Calculated properties

Within DFT-HSE06, Si on Hf's site near the interface of monoclinic HfO2(001) on amorphous SiO2 (5.8 Å from interface 1 on the m-HfO₂ side, 7-fold O-coordinated site) (remark: one site in one model; this method missed its lab check) is found to have an isotropic part of the 29Si hyperfine tensor at the atom with the largest spin, charge state -1 of -1691.6 MHz.